Relaxed structures from a DFT study of interstitial N in Al4Sb3As (P-43m)

They can include metastable forms and reference structures, such as a clean host or a free molecule. Learned potentials proposed many of the starting structures, and made any amorphous part.

A periodic cell (Al24As6NSb18, net moment 1 μB), relaxed in HSE06 with forces of up to 0.22 eV/Å left:
49
Lattice="-6.0351 -6.0351 6.0351 -6.0351 6.0351 6.0351 -6.0351 0 -12.0703" pbc="T T T"
Sb -9.045 0.106 -9.041
Al -10.456 -1.478 -7.483
Al -7.466 1.508 -7.47
As -6.029 0.024 -6.056
Sb -8.909 -2.999 -5.984
As -11.95 -0.106 -6.044
Sb -9.068 3.046 -6.033
Al -10.583 -4.506 -4.596
Al -10.645 1.488 -4.597
Al -4.593 1.514 -4.646
Al -7.354 -1.431 -4.484
Sb -12.272 3.128 -3.269
Sb -3.015 0.116 -3.075
Sb -12.042 -2.969 -3.006
Sb -15.082 -0.036 -3.003
Sb -9.042 0.045 -3.045
Sb -5.815 -2.909 -2.804
Al -10.734 4.607 -1.591
Al -10.592 -1.385 -1.452
Al -13.488 1.505 -1.526
Al -7.512 1.526 -1.478
Al -16.678 -1.415 -1.413
Al -4.312 -1.174 -1.173
Sb -9.026 -2.988 -0.05
Sb -9.185 3.035 -0.087
N -2.991 -1.72 -0.046
As -12.066 0.061 -0.02
As -6.064 0.142 0.017
Al -1.706 -1.198 1.138
Al -13.538 -1.39 1.409
Al -7.454 -1.423 1.374
Al -7.641 4.556 1.413
Al -10.639 1.499 1.488
Al -4.621 1.548 1.499
Sb -12.09 -2.972 2.966
Sb -5.971 -2.924 2.979
Sb -15.085 0.046 2.997
Sb -9.046 -0.046 2.963
Sb -6.097 3.113 3.029
Al -7.253 1.228 4.447
Al -7.443 -4.492 4.508
Al -10.627 -1.461 4.569
Al -13.48 1.484 4.557
As -5.998 -5.894 5.988
Sb -9.051 -3.01 6.018
As -12.18 -0.106 6.014
Sb -9.093 2.29 5.962
Al -7.472 -1.461 7.464
Al -10.843 1.238 7.592

A periodic cell (Al24As6NSb18, charge -1), relaxed in HSE06 with forces of up to 0.13 eV/Å left:
49
Lattice="-6.0351 -6.0351 6.0351 -6.0351 6.0351 6.0351 -6.0351 0 -12.0703" pbc="T T T"
Al -7.21 1.227 -7.751
Al -10.656 -1.464 -7.441
Sb -8.883 2.883 -6.19
As -6.016 -0.092 -5.999
Sb -9.289 -3.06 -5.813
Al -7.555 -1.461 -4.572
Al -4.587 1.43 -4.61
Al -10.596 1.556 -4.619
Al -10.873 -4.75 -4.295
N -12.023 -4.344 -2.98
Sb -6.071 -2.966 -2.983
Sb -3.003 0.013 -3.027
Sb -8.981 0.143 -3.032
Sb -12.113 3.022 -2.977
Sb -12.421 -2.324 -2.722
Al -16.544 -1.486 -1.453
Al -7.411 1.523 -1.451
Al -4.586 -1.416 -1.447
Al -10.517 -1.215 -1.393
Al -10.581 4.55 -1.435
Al -13.629 1.544 -1.341
Sb -9.087 -3.024 -0.065
As -6.025 0.022 0.004
Sb -9.014 3.016 0.028
As -12.068 0.123 0.057
Al -13.475 -1.505 1.356
Al -7.527 -1.447 1.406
Al -7.454 4.624 1.425
Al -4.559 1.441 1.471
Al -10.634 1.531 1.505
Sb -11.996 -2.981 2.996
Sb -6.089 -2.98 3.018
Sb -15.03 -0.111 2.983
Sb -3.054 -0.092 3.008
Sb -9.046 0.034 2.997
Sb -5.981 3.08 2.97
Al -13.534 1.419 4.539
Al -7.467 1.534 4.493
Al -7.452 -4.615 4.599
Al -10.562 -1.439 4.593
As -6.019 0.142 5.941
As -12.053 0.027 6.008
Sb -9.066 3.013 5.992
As -6.009 5.96 6.008
Sb -9.005 -3.021 6.058
Al -7.522 -1.216 7.332
Al -10.666 1.519 7.477
Al -7.497 4.557 7.45
Sb -9.091 0.115 9.04

A periodic cell (Al24As6NSb18, charge -3), relaxed in HSE06 with forces of up to 0.13 eV/Å left:
49
Lattice="-6.0351 -6.0351 6.0351 -6.0351 6.0351 6.0351 -6.0351 0 -12.0703" pbc="T T T"
Al -7.386 1.475 -7.546
Sb -9.036 -2.79 -6.017
As -12.076 0.035 -6.027
As -5.989 0.036 -6.009
Sb -9.033 2.817 -6.017
Al -10.181 -4.934 -4.931
Al -13.421 -1.528 -4.595
Al -7.454 -1.34 -4.542
Al -10.679 1.474 -4.492
Al -4.627 1.538 -4.516
Al -13.477 4.541 -4.528
Sb -11.881 -3.134 -3.141
Sb -3.014 0.014 -3.052
Sb -6.035 -3.012 -3.01
Sb -9.042 0.038 -2.947
Sb -12.223 2.902 -2.866
Al -10.628 -1.495 -1.475
Al -4.572 -1.419 -1.45
Al -7.42 1.529 -1.46
Al -10.682 4.508 -1.407
Al -16.196 -1.071 -1.065
Al -13.915 1.11 -1.077
N -15.064 0.032 0.012
As -11.926 0.001 0.022
As -6.017 0.032 0.015
As -0.103 -0.002 0.011
Sb -9.015 3.034 0.047
Sb -9.034 -2.983 0.052
Al -13.94 -1.068 1.093
Al -7.457 -1.419 1.484
Al -10.559 1.446 1.48
Al -4.614 1.53 1.491
Al -7.407 4.542 1.519
Sb -12.221 -2.868 2.91
Sb -5.996 -3.012 3.043
Sb -2.99 0.043 2.976
Sb -9.017 0.015 3.085
Sb -15.089 -0.017 3.244
Sb -5.848 3.168 3.159
Al -10.656 -1.497 4.547
Al -7.402 1.537 4.549
Al -7.505 -4.591 4.588
Al -4.576 -1.338 4.573
Al -13.498 1.469 4.667
Sb -9.051 -3.005 6.02
As -12.051 -0.007 6.048
Sb -9.032 3.049 6.016
Al -10.606 1.467 7.433
Sb -9.012 -0.012 8.856

A periodic cell (Al24As6NSb18, charge -2, net moment 1 μB), relaxed in HSE06 with forces of up to 0.25 eV/Å left:
49
Lattice="-6.0351 -6.0351 6.0351 -6.0351 6.0351 6.0351 -6.0351 0 -12.0703" pbc="T T T"
Sb -9.011 0.032 -9.073
Al -10.605 -1.357 -7.496
Al -7.376 1.472 -7.542
Sb -9.028 -2.808 -6.016
As -12.055 0.02 -6.006
As -5.99 0.036 -6.004
Sb -9.058 2.806 -6.03
Al -10.192 -4.944 -4.94
Al -13.42 -1.541 -4.596
Al -7.456 -1.341 -4.538
Al -10.671 1.456 -4.472
Al -4.627 1.547 -4.522
Al -13.472 4.546 -4.515
Sb -11.88 -3.132 -3.129
Sb -6.032 -3.004 -3.011
Sb -3.023 0.033 -3.049
Sb -9.03 0.037 -2.932
Sb -12.21 2.898 -2.868
Al -10.636 -1.484 -1.464
Al -4.567 -1.419 -1.455
Al -7.402 1.532 -1.457
Al -10.682 4.509 -1.398
Al -16.227 -1.055 -1.058
Al -13.928 1.087 -1.073
N -15.081 0.013 0.008
As -11.933 0.014 0.032
As -6.002 0.036 0.019
As -0.127 0.007 0.01
Sb -9.036 -2.972 0.054
Sb -8.983 3.034 0.062
Al -13.946 -1.071 1.098
Al -7.455 -1.407 1.482
Al -10.556 1.46 1.485
Al -4.543 1.501 1.463
Al -7.408 4.622 1.499
Sb -12.221 -2.864 2.902
Sb -5.995 -3.005 3.031
Sb -8.994 0.04 3.083
Sb -5.874 3.124 3.102
Sb -15.1 -0.015 3.24
Al -10.655 -1.481 4.527
Al -7.503 -4.577 4.569
Al -7.4 1.522 4.62
Al -13.513 1.485 4.654
Sb -9.043 -2.993 5.997
As -12.045 0.019 6.024
Sb -9.023 3.066 6.031
Al -10.615 1.484 7.421
Sb -9.031 -0.018 8.832

A periodic cell (Al24As6NSb18, charge +3), relaxed in HSE06 with forces of up to 0.27 eV/Å left:
49
Lattice="-6.0351 -6.0351 6.0351 -6.0351 6.0351 6.0351 -6.0351 0 -12.0703" pbc="T T T"
Sb -8.983 -0.004 -9.099
Al -10.582 -1.515 -7.488
Al -7.78 0.922 -6.906
Sb -9.058 -3.029 -5.966
Sb -9.021 3.095 -5.962
As -11.989 -5.84 -5.853
As -5.874 -0.126 -5.895
Al -13.399 4.582 -4.621
Al -7.408 -1.549 -4.517
Al -10.596 1.409 -4.509
Al -10.721 -4.199 -4.191
Sb -13.672 -3.01 -2.991
N -11.639 -3.002 -3.036
Sb -9.052 -0.114 -3.027
Sb -15.023 0.047 -2.951
Sb -2.962 0.015 -2.989
Sb -12.03 3.032 -2.985
Sb -6.045 3.004 -2.998
Al -10.735 -1.835 -1.831
Al -4.548 -1.481 -1.486
Al -10.508 4.551 -1.459
Al -13.429 1.449 -1.354
Al -7.5 1.401 -1.446
Al -16.693 -1.339 -1.336
As -11.982 -0.177 -0.167
Sb -9.086 -3.035 -0.106
As -6.003 -0.026 -0.029
Sb -9.004 2.982 0.023
Al -7.499 -1.479 1.356
Al -10.586 1.331 1.357
Al -4.636 1.461 1.449
Al -7.468 4.611 1.434
Al -10.545 -4.53 1.496
Al -13.442 -1.345 1.477
Sb -5.991 -3.015 2.958
Sb -8.997 -0.041 2.989
Sb -15.108 0.077 3.015
Sb -11.988 2.897 3.012
Sb -5.961 3.133 3.014
Al -7.47 1.546 4.459
Al -7.368 -4.607 4.58
Al -10.637 -1.406 4.552
Al -13.48 1.418 4.603
As -5.91 0.146 5.872
Sb -8.992 -3.058 6.009
As -12.031 -0.008 6.041
Sb -8.98 3.043 6.024
Al -7.765 -0.916 6.966
Al -10.587 1.47 7.405

A periodic cell (Al24As6NSb18, charge +2, net moment 1 μB), relaxed in HSE06 with forces of up to 0.31 eV/Å left:
49
Lattice="-6.0351 -6.0351 6.0351 -6.0351 6.0351 6.0351 -6.0351 0 -12.0703" pbc="T T T"
Al -7.421 1.438 -7.641
Sb -9.047 2.942 -6.205
Sb -8.974 -2.988 -6.141
As -12.047 0.012 -6.049
As -6.092 0.064 -6.018
Al -10.337 -4.839 -4.81
Al -13.406 -1.541 -4.623
Al -7.517 -1.443 -4.592
Al -10.582 1.461 -4.644
Al -4.729 1.602 -4.597
Sb -11.852 -3.212 -3.19
Sb -12.005 3.119 -3.148
Sb -6.05 -3.018 -3.033
Sb -14.942 -0.053 -3.027
Sb -9.039 0.047 -3.05
Sb -3.149 0.134 -3.004
Al -10.595 -1.504 -1.598
Al -13.418 1.531 -1.569
Al -4.603 -1.425 -1.44
Al -7.545 1.498 -1.424
Al -10.784 4.421 -1.226
As -11.957 0.058 -0.171
Sb -9.095 -2.974 0.003
As -6.064 0.036 -0.042
Sb -9.064 2.991 0.15
Al -13.845 -1.077 0.892
Al -1.422 -1.365 1.339
Al -7.467 -1.42 1.44
Al -4.611 1.471 1.399
Al -10.654 1.37 1.511
Al -7.544 4.687 1.522
N -15.055 0.018 1.753
Sb -3.023 0.005 2.937
Sb -6.006 -2.979 2.997
Sb -9.038 -0.024 3.049
Sb -6.079 3.026 2.959
Sb -12.389 -2.664 3.088
Sb -14.592 -0.46 3.619
Al -7.484 -4.527 4.543
Al -4.577 -1.408 4.563
Al -7.463 1.462 4.578
Al -10.642 -1.379 4.657
Al -13.267 1.59 4.867
Sb -9.057 -3.006 6.013
Sb -9.033 3.044 5.999
As -11.962 0.046 6.227
Al -10.472 1.503 7.588
Al -10.616 -1.471 10.504
As -12.042 0.005 11.921

A periodic cell (Al24As6NSb18, charge +1), relaxed in DD-RSH-CAM with forces of up to 0.29 eV/Å left:
49
Lattice="-6.0351 -6.0351 6.0351 -6.0351 6.0351 6.0351 -6.0351 0 -12.0703" pbc="T T T"
Sb -9.007 0.085 -9.083
Al -10.387 -1.505 -7.506
Al -7.448 1.502 -7.493
As -6.029 0.024 -6.056
Sb -9.057 3.086 -6.104
Sb -8.877 -3.019 -5.977
As -11.864 -0.148 -6.038
Al -10.587 -4.505 -4.608
Al -10.6 1.509 -4.622
Al -4.612 1.502 -4.619
Al -7.35 -1.417 -4.475
Sb -12.25 3.118 -3.292
Sb -12.029 -2.961 -3.013
Sb -9.034 0.055 -3.04
Sb -3.054 0.086 -3.028
Sb -5.84 -2.92 -2.784
Al -10.738 4.62 -1.6
Al -13.451 1.516 -1.528
Al -7.507 1.529 -1.468
Al -10.587 -1.382 -1.447
Al -4.339 -1.223 -1.12
Sb -9.216 3.015 -0.096
Sb -9.039 -2.951 0.023
N -3.005 -1.858 -0.026
As -12.066 0.053 -0.022
As -6.063 0.15 0.042
Al -1.68 -1.227 1.087
Al -13.546 -1.384 1.403
Al -7.466 -1.356 1.436
Al -7.708 4.528 1.433
Al -10.677 1.51 1.487
Al -4.604 1.55 1.502
Sb -12.104 -2.962 2.968
Sb -5.981 -2.901 2.987
Sb -15.094 0.056 2.993
Sb -6.083 3.137 3.018
Sb -9.085 0.045 3.065
Al -7.462 -4.487 4.5
Al -7.12 1.222 4.489
Al -10.657 -1.467 4.592
Al -13.531 1.509 4.578
As -5.996 -5.883 5.954
Sb -9.051 -3 6.017
As -12.272 -0.149 5.995
Sb -9.056 2.181 6.015
Al -7.44 -1.466 7.435
Al -10.992 1.225 7.541
Sb -9.007 0.061 8.953
Al -10.627 -1.346 10.591

A periodic cell (Al24As6NSb18, net moment 1 μB), relaxed in DD-RSH-CAM with forces of up to 0.25 eV/Å left:
49
Lattice="-6.0351 -6.0351 6.0351 -6.0351 6.0351 6.0351 -6.0351 0 -12.0703" pbc="T T T"
Sb -9.045 0.104 -9.041
Al -10.454 -1.48 -7.481
Al -7.465 1.507 -7.47
As -6.029 0.022 -6.056
Sb -8.906 -3.001 -5.981
As -11.948 -0.108 -6.044
Sb -9.068 3.044 -6.032
Al -10.585 -4.507 -4.596
Al -10.647 1.487 -4.596
Al -4.594 1.513 -4.647
Al -7.35 -1.432 -4.481
Sb -12.277 3.129 -3.273
Sb -3.015 0.114 -3.075
Sb -12.043 -2.968 -3.006
Sb -15.081 -0.035 -3.005
Sb -9.042 0.045 -3.045
Sb -5.81 -2.908 -2.799
Al -10.737 4.606 -1.594
Al -10.592 -1.384 -1.451
Al -13.486 1.505 -1.526
Al -7.51 1.525 -1.478
Al -16.678 -1.414 -1.412
Al -4.311 -1.173 -1.17
Sb -9.025 -2.99 -0.051
Sb -9.188 3.032 -0.09
N -2.991 -1.718 -0.047
As -12.066 0.061 -0.02
As -6.063 0.142 0.018
Al -1.708 -1.198 1.134
Al -13.538 -1.389 1.407
Al -7.454 -1.423 1.374
Al -7.643 4.554 1.41
Al -10.641 1.499 1.489
Al -4.623 1.548 1.5
Sb -12.09 -2.971 2.966
Sb -5.97 -2.922 2.979
Sb -15.085 0.046 2.998
Sb -9.047 -0.045 2.964
Sb -6.099 3.115 3.03
Al -7.442 -4.492 4.508
Al -7.253 1.23 4.45
Al -10.627 -1.46 4.571
Al -13.477 1.483 4.556
As -5.999 -5.895 5.987
Sb -9.051 -3.011 6.018
As -12.182 -0.107 6.014
Sb -9.094 2.297 5.961
Al -7.472 -1.46 7.462
Al -10.844 1.24 7.589

A periodic cell (Al24As6NSb18, charge -1), relaxed in DD-RSH-CAM with forces of up to 0.28 eV/Å left:
49
Lattice="-6.0351 -6.0351 6.0351 -6.0351 6.0351 6.0351 -6.0351 0 -12.0703" pbc="T T T"
Al -7.209 1.224 -7.751
Al -10.656 -1.465 -7.439
Sb -8.877 2.881 -6.196
As -6.016 -0.092 -5.998
Sb -9.295 -3.062 -5.808
Al -7.557 -1.46 -4.575
Al -4.588 1.43 -4.609
Al -10.596 1.559 -4.622
Al -10.878 -4.749 -4.292
N -12.025 -4.346 -2.977
Sb -6.072 -2.964 -2.982
Sb -3.002 0.013 -3.026
Sb -8.982 0.146 -3.034
Sb -12.115 3.02 -2.976
Sb -12.419 -2.33 -2.726
Al -7.409 1.523 -1.451
Al -16.543 -1.484 -1.45
Al -4.586 -1.415 -1.446
Al -10.517 -1.214 -1.393
Al -10.582 4.55 -1.435
Al -13.63 1.545 -1.337
Sb -9.088 -3.026 -0.066
As -6.026 0.022 0.005
Sb -9.015 3.015 0.028
As -12.068 0.123 0.056
Al -13.475 -1.504 1.353
Al -7.528 -1.447 1.404
Al -7.454 4.625 1.423
Al -4.561 1.44 1.472
Al -10.636 1.531 1.505
Sb -11.996 -2.979 2.996
Sb -6.089 -2.979 3.018
Sb -15.031 -0.111 2.981
Sb -3.054 -0.093 3.008
Sb -9.046 0.035 2.996
Sb -5.979 3.084 2.97
Al -13.534 1.417 4.538
Al -7.465 1.535 4.492
Al -7.451 -4.615 4.6
Al -10.56 -1.438 4.594
As -6.018 0.144 5.94
As -12.052 0.027 6.007
Sb -9.066 3.012 5.992
As -6.009 5.961 6.01
Sb -9.005 -3.023 6.06
Al -7.52 -1.216 7.329
Al -7.496 4.556 7.449
Al -10.667 1.519 7.477
Sb -9.088 0.115 9.04

A periodic cell (Al24As6NSb18, charge -3), relaxed in DD-RSH-CAM with forces of up to 0.26 eV/Å left:
49
Lattice="-6.0351 -6.0351 6.0351 -6.0351 6.0351 6.0351 -6.0351 0 -12.0703" pbc="T T T"
Al -7.382 1.476 -7.548
Sb -9.036 -2.789 -6.017
As -12.077 0.036 -6.026
As -5.989 0.037 -6.01
Sb -9.033 2.814 -6.017
Al -10.179 -4.937 -4.933
Al -13.416 -1.531 -4.596
Al -7.453 -1.337 -4.541
Al -10.683 1.475 -4.489
Al -4.631 1.54 -4.515
Al -13.475 4.539 -4.527
Sb -11.872 -3.141 -3.148
Sb -3.014 0.015 -3.054
Sb -6.035 -3.012 -3.01
Sb -9.043 0.039 -2.946
Sb -12.231 2.895 -2.859
Al -10.63 -1.497 -1.477
Al -4.573 -1.417 -1.45
Al -7.418 1.53 -1.461
Al -10.686 4.505 -1.406
Al -16.194 -1.069 -1.062
Al -13.917 1.107 -1.074
N -15.064 0.031 0.012
As -11.925 0 0.021
As -6.017 0.034 0.015
As -0.103 -0.003 0.012
Sb -9.014 3.035 0.047
Sb -9.035 -2.983 0.052
Al -13.942 -1.066 1.09
Al -7.456 -1.417 1.484
Al -10.559 1.445 1.479
Al -4.617 1.531 1.492
Al -7.403 4.54 1.521
Sb -12.23 -2.861 2.903
Sb -5.996 -3.013 3.044
Sb -2.989 0.044 2.975
Sb -9.017 0.015 3.087
Sb -15.09 -0.019 3.247
Sb -5.839 3.175 3.165
Al -10.66 -1.498 4.545
Al -7.399 1.538 4.549
Al -7.505 -4.592 4.588
Al -4.577 -1.335 4.572
Al -13.497 1.469 4.668
Sb -9.052 -3.005 6.02
As -12.051 -0.008 6.048
Sb -9.031 3.049 6.016
Al -10.607 1.467 7.432
Sb -9.011 -0.014 8.854

A periodic cell (Al24As6NSb18, charge -2, net moment 1 μB), relaxed in DD-RSH-CAM with forces of up to 0.20 eV/Å left:
49
Lattice="-6.0351 -6.0351 6.0351 -6.0351 6.0351 6.0351 -6.0351 0 -12.0703" pbc="T T T"
Sb -9.007 0.031 -9.076
Al -10.606 -1.349 -7.496
Al -7.369 1.469 -7.545
Sb -9.028 -2.799 -6.018
As -12.06 0.02 -6.002
As -5.985 0.036 -6.004
Sb -9.062 2.793 -6.033
Al -10.182 -4.947 -4.951
Al -13.424 -1.542 -4.596
Al -7.456 -1.335 -4.539
Al -10.68 1.456 -4.466
Al -4.624 1.546 -4.524
Al -13.462 4.545 -4.511
Sb -11.875 -3.138 -3.14
Sb -6.035 -3.003 -3.012
Sb -3.022 0.032 -3.046
Sb -9.033 0.037 -2.929
Sb -12.214 2.894 -2.855
Al -10.643 -1.486 -1.467
Al -4.567 -1.42 -1.453
Al -7.404 1.529 -1.454
Al -10.679 4.51 -1.399
Al -16.216 -1.043 -1.052
Al -13.939 1.085 -1.067
N -15.08 0.017 0.006
As -11.937 0.014 0.029
As -6.001 0.036 0.019
As -0.123 0.008 0.009
Sb -9.036 -2.968 0.051
Sb -8.979 3.036 0.067
Al -13.958 -1.062 1.084
Al -7.455 -1.405 1.482
Al -10.559 1.46 1.483
Al -4.54 1.499 1.462
Al -7.399 4.623 1.507
Sb -12.229 -2.87 2.895
Sb -5.992 -3.003 3.031
Sb -8.998 0.039 3.082
Sb -5.868 3.116 3.114
Sb -15.099 -0.015 3.239
Al -10.664 -1.482 4.522
Al -7.5 -4.576 4.57
Al -7.404 1.518 4.622
Al -13.512 1.485 4.655
Sb -9.046 -2.992 5.993
As -12.044 0.019 6.025
Sb -9.019 3.069 6.035
Al -10.614 1.485 7.42
Sb -9.032 -0.017 8.832

A periodic cell (Al24As6NSb18, charge +3), relaxed in DD-RSH-CAM with forces of up to 0.31 eV/Å left:
49
Lattice="-6.0351 -6.0351 6.0351 -6.0351 6.0351 6.0351 -6.0351 0 -12.0703" pbc="T T T"
Sb -8.982 -0.005 -9.101
Al -10.581 -1.515 -7.489
Al -7.778 0.923 -6.907
Sb -9.059 -3.032 -5.964
Sb -9.021 3.097 -5.961
As -5.87 -0.126 -5.895
As -11.988 -5.837 -5.85
Al -13.397 4.583 -4.622
Al -7.406 -1.548 -4.519
Al -10.595 1.409 -4.51
Al -10.728 -4.195 -4.188
Sb -13.673 -3.011 -2.991
N -11.646 -3.001 -3.036
Sb -9.053 -0.117 -3.025
Sb -2.962 0.016 -2.988
Sb -12.03 3.032 -2.985
Sb -6.046 3.004 -2.997
Sb -15.022 0.047 -2.949
Al -10.743 -1.838 -1.835
Al -4.55 -1.481 -1.486
Al -10.507 4.553 -1.459
Al -13.428 1.448 -1.351
Al -7.501 1.399 -1.446
Al -16.692 -1.335 -1.332
As -11.98 -0.18 -0.17
Sb -9.089 -3.033 -0.11
As -6.003 -0.026 -0.029
Sb -9.005 2.981 0.025
Al -7.5 -1.479 1.353
Al -10.587 1.327 1.355
Al -4.636 1.46 1.449
Al -7.468 4.612 1.433
Al -10.545 -4.53 1.495
Al -13.441 -1.342 1.476
Sb -5.992 -3.014 2.957
Sb -8.996 -0.041 2.99
Sb -15.11 0.08 3.011
Sb -11.987 2.895 3.011
Sb -5.959 3.135 3.015
Al -7.467 1.546 4.46
Al -7.366 -4.606 4.582
Al -10.636 -1.407 4.555
Al -13.48 1.417 4.604
As -5.906 0.147 5.871
Sb -8.992 -3.06 6.01
As -12.031 -0.007 6.042
Sb -8.979 3.043 6.024
Al -7.761 -0.917 6.968
Al -10.586 1.468 7.406

A periodic cell (Al24As6NSb18, charge +2, net moment 1 μB), relaxed in DD-RSH-CAM with forces of up to 0.36 eV/Å left:
49
Lattice="-6.0351 -6.0351 6.0351 -6.0351 6.0351 6.0351 -6.0351 0 -12.0703" pbc="T T T"
Al -7.413 1.435 -7.644
Sb -9.048 2.935 -6.213
Sb -8.972 -2.989 -6.14
As -12.047 0.011 -6.046
As -6.089 0.065 -6.018
Al -10.312 -4.855 -4.801
Al -13.4 -1.547 -4.621
Al -7.515 -1.441 -4.592
Al -10.583 1.462 -4.642
Al -4.738 1.611 -4.595
Sb -11.838 -3.222 -3.195
Sb -11.998 3.131 -3.152
Sb -6.056 -3.02 -3.031
Sb -14.934 -0.056 -3.024
Sb -9.04 0.049 -3.048
Sb -3.156 0.142 -2.999
Al -10.596 -1.506 -1.599
Al -13.41 1.541 -1.576
Al -4.608 -1.427 -1.441
Al -7.548 1.501 -1.42
Al -10.769 4.428 -1.228
As -11.957 0.061 -0.178
Sb -9.098 -2.973 0.005
As -6.066 0.037 -0.042
Sb -9.067 2.988 0.162
Al -13.862 -1.063 0.865
Al -1.42 -1.361 1.333
Al -7.469 -1.418 1.438
Al -4.616 1.47 1.401
Al -10.66 1.363 1.517
Al -7.55 4.696 1.524
N -15.048 0.008 1.751
Sb -3.023 0.003 2.938
Sb -6.006 -2.977 2.995
Sb -6.086 3.026 2.958
Sb -12.407 -2.649 3.088
Sb -9.038 -0.028 3.055
Sb -14.571 -0.49 3.603
Al -7.481 -4.525 4.548
Al -4.578 -1.409 4.568
Al -7.463 1.46 4.582
Al -10.651 -1.378 4.663
Al -13.285 1.581 4.86
Sb -9.059 -3.006 6.017
Sb -9.034 3.045 6.001
As -11.965 0.052 6.232
Al -10.469 1.5 7.593
Al -10.619 -1.471 10.501
As -12.033 0.009 11.924

A periodic cell (Al24As6NSb18, net moment 1 μB), relaxed in HSE06:
49
Lattice="-6.0351 -6.0351 6.0351 -6.0351 6.0351 6.0351 -6.0351 0 -12.0703" pbc="T T T"
Al -7.211 1.182 -7.767
Al -10.561 4.518 -7.506
Sb -8.835 2.911 -6.257
As -6.037 -0.133 -6.01
Sb -9.297 -3.121 -5.825
Al -10.554 1.512 -4.667
Al -7.571 -1.518 -4.575
Al -4.619 1.382 -4.594
Al -10.921 -4.835 -4.313
N -12.098 -4.291 -3.032
Sb -6.085 -3.001 -2.977
Sb -12.131 -2.278 -2.983
Sb -3.031 -0.029 -3.022
Sb -9.026 0.071 -3.032
Sb -12.086 2.984 -3.021
Al -4.606 -1.452 -1.436
Al -13.619 1.513 -1.375
Al -7.445 1.46 -1.438
Al -10.598 4.491 -1.424
Al -10.507 -1.214 -1.244
Sb -9.089 -3.077 -0.021
As -6.042 -0.016 0.017
Sb -9.036 2.96 0.038
As -12.11 0.111 0.094
Al -13.502 -1.521 1.396
Al -7.525 -1.479 1.432
Al -7.489 4.583 1.428
Al -4.579 1.393 1.491
Al -10.637 1.49 1.533
Sb -12.043 -3.038 3.007
Sb -6.097 -3.038 3.02
Sb -15.078 -0.137 3.004
Sb -3.062 -0.14 3.022
Sb -9.068 -0.024 3.014
Sb -6.015 3.034 2.969
Al -13.553 1.391 4.536
Al -7.495 1.487 4.495
Al -7.477 -4.655 4.589
Al -10.607 -1.483 4.597
Al -4.634 -1.524 4.627
As -6.022 0.108 5.933
As -12.092 -0.016 6.008
Sb -9.094 2.961 5.99
As -6.056 5.904 6.004
Sb -9.041 -3.076 6.052
Al -7.627 -1.206 7.274
Al -10.695 1.466 7.462
Al -7.533 4.495 7.452
Sb -9.117 0.078 9.053

A periodic cell (Al24As6NSb18, net moment 1 μB), relaxed in DD-RSH-CAM:
49
Lattice="-6.0351 -6.0351 6.0351 -6.0351 6.0351 6.0351 -6.0351 0 -12.0703" pbc="T T T"
Al -7.204 1.183 -7.772
Al -10.559 4.52 -7.503
Sb -8.83 2.909 -6.263
As -6.037 -0.132 -6.012
Sb -9.302 -3.123 -5.819
Al -10.554 1.513 -4.67
Al -7.572 -1.516 -4.578
Al -4.621 1.382 -4.595
Al -10.928 -4.833 -4.307
N -12.099 -4.294 -3.032
Sb -6.086 -2.998 -2.977
Sb -12.132 -2.288 -2.982
Sb -3.031 -0.028 -3.022
Sb -9.028 0.071 -3.033
Sb -12.086 2.983 -3.021
Al -4.606 -1.451 -1.434
Al -13.62 1.514 -1.372
Al -7.444 1.459 -1.438
Al -10.598 4.491 -1.424
Al -10.51 -1.216 -1.245
Sb -9.089 -3.079 -0.022
As -6.042 -0.016 0.018
Sb -9.036 2.959 0.039
As -12.11 0.112 0.093
Al -13.502 -1.52 1.393
Al -7.526 -1.48 1.43
Al -7.489 4.585 1.426
Al -4.581 1.393 1.492
Al -10.639 1.49 1.534
Sb -12.044 -3.036 3.006
Sb -6.096 -3.036 3.02
Sb -15.078 -0.136 3.003
Sb -3.061 -0.14 3.024
Sb -9.068 -0.026 3.014
Sb -6.014 3.037 2.969
Al -13.552 1.39 4.535
Al -7.494 1.487 4.494
Al -7.476 -4.656 4.589
Al -10.606 -1.484 4.599
Al -4.633 -1.523 4.631
As -6.022 0.109 5.933
As -12.092 -0.016 6.007
Sb -9.094 2.96 5.989
As -6.056 5.906 6.006
Sb -9.04 -3.078 6.053
Al -7.624 -1.208 7.275
Al -10.695 1.465 7.461
Al -7.532 4.495 7.451
Sb -9.115 0.078 9.054

A periodic cell (Al24As6NSb18, atomic moments summing to 0.5 μB), relaxed in r2SCAN+rVV10:
49
Lattice="-6.0351 -6.0351 6.0351 -6.0351 6.0351 6.0351 -6.0351 0 -12.0703" pbc="T T T"
Al -7.208 1.184 -7.761
Al -10.563 4.52 -7.504
Sb -8.833 2.911 -6.259
As -6.038 -0.133 -6.011
Sb -9.298 -3.118 -5.825
Al -10.558 1.514 -4.671
Al -7.569 -1.513 -4.577
Al -4.623 1.378 -4.597
Al -10.918 -4.833 -4.322
N -12.098 -4.307 -3.036
Sb -6.085 -2.997 -2.975
Sb -12.134 -2.277 -2.979
Sb -3.032 -0.029 -3.021
Sb -9.03 0.072 -3.034
Sb -12.086 2.987 -3.021
Al -4.61 -1.447 -1.431
Al -13.615 1.514 -1.371
Al -7.443 1.459 -1.436
Al -10.6 4.494 -1.421
Al -10.513 -1.212 -1.24
Sb -9.093 -3.084 -0.029
As -6.045 -0.016 0.018
Sb -9.035 2.96 0.041
As -12.108 0.116 0.098
Al -13.499 -1.516 1.394
Al -7.529 -1.478 1.425
Al -7.487 4.588 1.426
Al -4.583 1.388 1.491
Al -10.64 1.491 1.536
Sb -12.041 -3.036 3.006
Sb -6.099 -3.036 3.018
Sb -15.077 -0.137 3.003
Sb -3.062 -0.139 3.027
Sb -9.069 -0.026 3.016
Sb -6.014 3.035 2.967
Al -13.548 1.387 4.535
Al -7.494 1.487 4.496
Al -7.473 -4.659 4.591
Al -10.606 -1.483 4.605
Al -4.639 -1.519 4.63
As -6.025 0.112 5.933
As -12.092 -0.017 6.008
Sb -9.095 2.963 5.99
As -6.053 5.904 6.003
Sb -9.036 -3.082 6.058
Al -7.622 -1.204 7.273
Al -10.698 1.464 7.458
Al -7.53 4.501 7.45
Sb -9.115 0.081 9.055
